First-principles data

Formula  Symmetry  System  Functional  Remark  Result  experimental value
VPtAl  P6₃/mmc, no. 194  collinear AFM, moments changing sign from one (101̄0) plane to the next  optPBE-vdW  -  V/N 15 A^3/atom  -
C7H6ClN3O4S2  P1  +1.5% biaxial strain in the (001) plane  rVV10  doubtful  harmonic average of the effective mass of holes over crystal directions 4.857 m_0  -
ZnS  P3m1, no. 156  -  DFT-r2SCAN  -  unit cell dimension a 3.809 Å; unit cell dimension c 31.12 Å; density ρ 4.138 g/cm^3; ⟨d_NN⟩ 2.333 Å; minimum first-shell coordination distance d_min of S 2.332 Å; distance from S to its farthest first-shell neighbor 2.338 Å  ZnS (phase not stated): density 4.1 g/cm³ (Ag-activated, small amount)
ordered Cd₀.₇₅Zn₀.₂₅Te₀.₅Se₀.₅  Fmm2, no. 42  P1-ordered, unlike-pair fraction 67%  PET-OMAD-S (machine-learned potential)  -  ΔE vs. C2 order 6.080 meV per atom  -